First-principles data

HISS gives a neutral tantalum interstitial (Ta_i) in TiTa3O6 in R-3 (calculated in a cell of 40 atoms) a calculated widest band gap in the vicinity of the Fermi level of 1.126 eV, a calculated energy of the lowest unoccupied state relative to the highest occupied state of 1.126 eV, a net spin magnetic moment per cell of 1 μB and a highest spin moment of any atom of 0.897 μB.